DFT results

Compound  Space group  Case  experiment  Theory  Remark  Result
InTlPt4Hf4Sb2  I-4, No. 82  -  -  LDA  -  hole effective mass (harmonic mean over directions) 0.404 m_0
Al5InAs3P3  P3m1, No. 156  -1.5% uniaxial strain along [11-20]  -  PBEsol  -  electron effective mass 0.33 m_0
C3H9ClSn  P2_1/m, No. 11  at 2 GPa  -  DD-r2SCANH  -  theoretical bandgap 7.98 eV
ZnMgRu2Cr  Pmmn, No. 59  +2.25% biaxial strain in the (100) plane  -  HSE06  -  theoretical bandgap 0.00 eV
BiZr2Y2Sb  Cmmm, No. 65  -  -  PBEsol  -  V/N 25.0 Å3/atom
N  P42/mnm  at 4 GPa  N2 (solid) at ambient pressure: refractive index 1.22 (4 K)  HSE06+BSE  -  electron–hole binding energy of the lowest direct excitonic state 4.385 eV; optical gap (lowest bright exciton) 7.474 eV; refractive index at 589 nm including excitonic effects 1.531
C4H8N10O8  P-1, No. 2  +3% biaxial strain in the (001) plane, other dimensions held  -  HSE06+D3(BJ)  -  theoretical bandgap 3.78 eV
CuInSn  P4mm  at 4 GPa  -  r²SCAN  -  lattice constant a 3.142 Å; cell parameter along the c axis 11.97 Å; density 8.349 g/cm^3; average nearest-neighbor distance 2.858 Å
RbCN  Pmmn, No. 59  -  RbCN (Fm-3m): formation enthalpy -117 kJ/mol (298.15 K)  MACE-MPA-0 (machine-learned potential)  -  formation enthalpy -0.29 eV atom⁻¹
Cu2PdCo2  C2/m, No. 12  -  -  r²SCAN  -  DOS within ~0.2 eV of EF 0.652 states/eV per atom; spin polarization near EF -57.00 %; largest atomic spin magnetic moment 1.913 Bohr magnetons
Na2SiSe3  P2_1/c, No. 14  -  -  r²SCAN  -  theoretical bandgap 2.35 eV
Pt4VS3Se7  P3m1, No. 156  -  -  rev-vdW-DF2  -  V/N 20.0 Å3/atom
InAu2PdCo  P3m1, No. 156  -1% uniaxial strain along [0001]  -  r²SCAN  -  lattice constant a 4.324 Å; cell parameter along the c axis 5.617 Å; density 12.31 g/cm^3; average nearest-neighbor distance 2.673 Å; shortest Au nearest-neighbour distance 2.591 Å; longest Au bond length in the first coordination shell 2.924 Å
GdSc2ZnN  P4/mmm  at 5 GPa  -  HSE06  -  DOS within ~0.2 eV of EF 0.442 states/eV per atom; spin polarization near EF -31.52 %; largest atomic spin magnetic moment 7.027 Bohr magnetons
Al3Ti3CN5  P3m1, No. 156  -  -  PBEsol  -  V/N 9.0 Å3/atom
NbO2  Fmm2, No. 42  -  NbO2 (I41/a): density 5.9 g/cm³ (X-ray)  r2SCAN+D3(BJ)  -  density 5.546 g/cm^3; average nearest-neighbor distance 2.011 Å; lattice constant a 2.935 Å; cell length b 9.872 Å; cell parameter along the c axis 5.162 Å; avg. NN distance at the Nb site (6 neighbors) 2.071 Å
SbSe2  C2/m, No. 12  +1% biaxial strain in the (001) plane  -  HSE06+D3  -  V/N 28.9 Å3/atom
AuPdV2S4  P312, No. 149  +0.5% uniaxial strain along [0001]  -  PBEsol  -  V/N 15.8 Å3/atom
TaYMgSrO6  F-43m, No. 216  on the lattice of BaMgYTaO6  -  PBEsol  -  electron effective mass 0.86 m_0
SnNiIrZr  R3m, No. 160  -  -  r²SCAN  -  theoretical bandgap 0.00 eV
Cd4SnSiO8  P2/m  at 3 GPa  -  r²SCAN  -  V/N 11.7 Å3/atom
CH2ClI  Pna2_1, No. 33  +1% biaxial strain in the (001) plane, other dimensions held  -  r2SCAN+D3(BJ)  -  electron effective mass 1.42 m_0
TlK2PO4  Imm2, No. 44  +0.75% biaxial strain in the (001) plane  -  HSE06  -  lattice constant a 5.758 Å; cell length b 8.246 Å; cell parameter along the c axis 6.037 Å; density 4.375 g/cm^3; average nearest-neighbor distance 1.928 Å; shortest O nearest-neighbour distance 1.536 Å
Bi2TeO6  Cmce, No. 64  at 3 GPa  -  HSE06  -  theoretical min. direct gap 2.903 eV; median of the optical transition energies 8.416 eV
cubic perovskite CaRbH3  -  +1.6% biaxial strain in the (001) plane  -  GW (G0W0@PBE)  -  theoretical min. direct gap 5.858 eV
orthorhombic ZnCu2SiS4  -  +1.5% uniaxial strain along [001], other dimensions held  -  r²SCAN  -  strong optical absorption onset E_onset at 10 μm⁻¹ 3.155 eV; optical reflectivity at a wavelength of 589 nm 23.54 %; optical constant n at 589 nm 2.883; extinction coefficient k at 589 nm 0.057; optical constant n at 193 nm 2.574; extinction coefficient k at 193 nm 1.605
Ga8Ni3CoCa4  Cm, No. 8  -  -  PBEsol  -  theoretical bandgap 0.00 eV
Nb3KRb2O9  P3m1, No. 156  -  -  HSE06  -  theoretical min. direct gap 4.309 eV; median of the optical transition energies 9.460 eV
CoTa  R-3m, No. 166  -  -  PET-OMat-S (machine-learned potential)  doubtful: the cell is unstable against strain in DFT  bulk elastic modulus 178 GPa
AlAg2NaCl6  Fm-3m, No. 225  -  -  HSE06  -  V/N 23.9 Å3/atom
C28H22O2S4  P2_1/c, No. 14  at 1 GPa  -  DD-r2SCANH  -  theoretical min. direct gap 2.181 eV
GaFe4V3  Pmmm, No. 47  -  -  MACE-MPA-0 (machine-learned potential)  -  V/N 11.9 Å3/atom